formula & symmetry & system & theory & atomic magnetic moment of ruthenium [μ_B] \\
\hline
Ir & Fm-3m & solute Ru on the (111) surface, unreconstructed, with the B step (close-packed, with a triangular microfacet), on the vicinal (332) surface with terraces 12.5 Å wide, one Ru per 8.1 Å of step, with Ru in place of a top-layer Ir atom at the step's foot & RPBE on rescaled PBEsol geometries & 0.0 \\